compound & system & method & remark & result \\
\hline
N dangling bond (backed by two Si) near the interface of SiO2 on Si3N4 (model 2) & d$_{int}$ = 1.6 Å (in a-Si$_{3}$N$_{4}$, from interface #2) & TASK & one site in one model; the glass itself may hold the carrier; the same calculation in HSE06 missed its lab check & Fermi level above the amorphous Si$_{3}$N$_{4}$ VBM at which charge states 0 and -1 have equal formation energy 0.48 eV \\
H interstitial near the amorphous Al$_{2}$O$_{3}$/amorphous Si$_{3}$N$_{4}$ interface & within amorphous Al$_{2}$O$_{3}$, 4.6 Å off interface 1, attached to 1 O in charge state q = +1, to 1 Al in charge state q = -1 & TASK & one site in one model; a metastable level in HSE06; the H stays a proton, with its electrons on the stack's own atoms; its depth differs with its charge; the same calculation in HSE06 missed its lab check & Fermi level above the amorphous Si$_{3}$N$_{4}$ VBM at which charge states +1 and 0 have equal formation energy 2.17 eV \\